First-principles data

Calculations on Zn_Ni (next to 8 Ni and 4 V) in V4Ni5 (space group I4/mmm) (on 1 of 15 sublattice sites) with r2SCAN yield a substitution energy of 0.21 eV.
Calculations on neutral Ga_Se (next to 2 Ga and 2 In) in In3Ga3Se8 (space group R-3m) (pure-element reservoirs, 28-atom supercell) with PBEsol yield an energy of formation of 1.14 eV.